Q: What does DFT-PBEsol give for monoclinic Ga4N2PAs (space group Cm, monoclinic) ([010]–[100] shear strain: +3.38%)?
A: The electronic DOS in a window of about ±0.2 eV centered on the Fermi energy is 0.110 states/eV per atom, the E(ε) − E(0) is 2.730 meV per atom and the τ_shear is 1.611 GPa.

Q: What does SCAN give for tetragonal Fe-Pt-Au compound FePt6Au (space group P4/mmm, tetragonal) (remark: doubtful)?
A: The electronic DOS in a window of about ±0.2 eV centered on the Fermi energy is 0.720 states/eV per atom and the electron spin polarization in an energy window around E_F is -1.33 %.

Task: estimate the DFT-HSE06 result for orthorhombic ordered In0.5Al0.5P0.25As0.75 (space group Cmmm, orthorhombic) (at 8 GPa).
Answer: electronic DOS in a window of about ±0.2 eV centered on the Fermi energy 0.350 states/eV per atom

Task: estimate the OFR2 result for monoclinic ReTi2SSe5 (space group Cm, monoclinic).
Answer: electronic DOS in a window of about ±0.2 eV centered on the Fermi energy 0.816 states/eV per atom

Task: estimate the DFT-HSE06 result for LaLuCu2Ni2 (space group P-3m1).
Answer: electronic DOS in a window of about ±0.2 eV centered on the Fermi energy 0.370 states/eV per atom

Q: What does DFT-r2SCAN give for tetragonal Ag-In compound Ag4In3 (space group I4/mmm, tetragonal) (at 10 GPa) (remark: doubtful)?
A: The electronic DOS in a window of about ±0.2 eV centered on the Fermi energy is 0.252 states/eV per atom.

Q: What does DFT-r2SCAN give for cubic tin titanium hydride (SnTiH6) (space group Fm-3m, cubic)?
A: The electronic DOS in a window of about ±0.2 eV centered on the Fermi energy is 0.804 states/eV per atom, the electron spin polarization in an energy window around E_F is 98.72 % and the largest atomic spin magnetic moment is 1.468 μ_B.

Task: estimate the DFT-r2SCAN result for hexagonal Fe-Co-Pt compound FeCoPt (space group P63/mmc, hexagonal).
Answer: electronic DOS in a window of about ±0.2 eV centered on the Fermi energy 0.303 states/eV per atom, electron spin polarization in an energy window around E_F -11.57 % and largest atomic spin magnetic moment 3.093 μ_B

Q: What does DFT-HSE06 give for tetragonal Ti-Mo compound Ti2Mo5 (space group I4/mmm, tetragonal)?
A: The electronic DOS in a window of about ±0.2 eV centered on the Fermi energy is 0.694 states/eV per atom.

Task: estimate the SOGGA result for VWMnGe (space group F-43m) (remark: not the ground state; doubtful).
Answer: electronic DOS in a window of about ±0.2 eV centered on the Fermi energy 0.830 states/eV per atom, Fermi-surface average of v_F 3.135 10⁵ m/s, VRH shear modulus G 62.18 GPa, VRH-averaged elastic modulus E 172.3 GPa, elastic constant C11 296.3 GPa and elastic constant C12 229.0 GPa

Q: What does DFT (LDA) give for monoclinic Ag-Cu compound AgCu3 (space group C2/m, monoclinic) (+2.4% isotropic strain within the (001) plane)?
A: The electronic DOS in a window of about ±0.2 eV centered on the Fermi energy is 0.311 states/eV per atom, the Fermi-surface average of v_F is 9.866 10⁵ m/s, the E(ε) − E(0) is 3.017 meV per atom and the average in-plane stress (σ_xx + σ_yy)/2 (tensile > 0) is 1.111 GPa.

Q: What does DFT-HSE06 give for trigonal BaSi2 (space group P-3m1) (-1.6% uniaxial strain along [11-20])?
A: The electronic DOS in a window of about ±0.2 eV centered on the Fermi energy is 0.207 states/eV per atom and the Fermi-surface average of v_F is 6.703 10⁵ m/s.

Q: What does DFT-r2SCAN give for hexagonal iron indium tin antimonide (Fe6In2SnSb) (space group P-6m2, hexagonal) (lattice parameters set to Pd6In2SnSb values)?
A: The electronic DOS in a window of about ±0.2 eV centered on the Fermi energy is 0.648 states/eV per atom, the electron spin polarization in an energy window around E_F is -57.42 % and the largest atomic spin magnetic moment is 3.003 μ_B.

Q: What does DFT-r2SCAN give for TiZnAl (space group P63/mmc) (-2% uniaxial strain along [1-100]) (remark: doubtful)?
A: The electronic DOS in a window of about ±0.2 eV centered on the Fermi energy is 0.476 states/eV per atom.

Task: estimate the DFT-r2SCAN result for HfCrNb2C4 (space group C2/m) (on the lattice of TiCrNb2C4).
Answer: electronic DOS in a window of about ±0.2 eV centered on the Fermi energy 0.266 states/eV per atom, electron spin polarization in an energy window around E_F -6.60 % and largest atomic spin magnetic moment 2.215 μ_B

Q: What does DFT-HSE06 give for trigonal tin zirconium molybdenum sulfide (SnZrMoS6) (space group P3m1, trigonal)?
A: The electronic DOS in a window of about ±0.2 eV centered on the Fermi energy is 0.167 states/eV per atom.

Task: estimate the DFT-PBEsol result for Mo3NP (space group Cmcm).
Answer: electronic DOS in a window of about ±0.2 eV centered on the Fermi energy 0.738 states/eV per atom

Task: estimate the GAM result for orthorhombic W-Cu compound W9Cu (space group Cmmm, orthorhombic).
Answer: electronic DOS in a window of about ±0.2 eV centered on the Fermi energy 0.455 states/eV per atom

Q: What does DFT-r2SCAN give for orthorhombic V-Rh-Pt compound V2Rh3Pt (space group Cmmm, orthorhombic)?
A: The electronic DOS in a window of about ±0.2 eV centered on the Fermi energy is 0.922 states/eV per atom.

Task: estimate the DFT-r2SCAN result for orthorhombic Cu-Sn compound Cu5Sn (space group Cmmm, orthorhombic) (lattice parameters set to Ni5Sn values).
Answer: electronic DOS in a window of about ±0.2 eV centered on the Fermi energy 0.262 states/eV per atom

Task: estimate the rev-vdW-DF2 result for orthorhombic AsTe (space group Cmcm, orthorhombic).
Answer: electronic DOS in a window of about ±0.2 eV centered on the Fermi energy 0.482 states/eV per atom

Q: What does DFT-r2SCAN give for inverse Heusler Mn2CoGe (space group F-43m) (+2.4% uniaxial strain along [110])?
A: The electronic DOS in a window of about ±0.2 eV centered on the Fermi energy is 0.781 states/eV per atom, the Fermi-surface average of v_F is 3.108 10⁵ m/s, the electron spin polarization in an energy window around E_F is -36.11 % and the largest atomic spin magnetic moment is 3.090 μ_B.

Q: What does DFT-PBEsol give for tetragonal Co-Cu-Ni compound CoCu3Ni4 (space group P4/mmm, tetragonal)?
A: The electronic DOS in a window of about ±0.2 eV centered on the Fermi energy is 1.045 states/eV per atom, the electron spin polarization in an energy window around E_F is -35.55 % and the largest atomic spin magnetic moment is 1.643 μ_B.

Task: estimate the DFT-PBEsol result for orthorhombic ordered KRu2As1.5P0.5 (space group Amm2, orthorhombic).
Answer: electronic DOS in a window of about ±0.2 eV centered on the Fermi energy 0.540 states/eV per atom